{"formula": "MgZn4O5", "sg": "Immm", "xc": "SevenNet-l3i5 (machine-learned potential)", "incompressibility [GPa]": 166}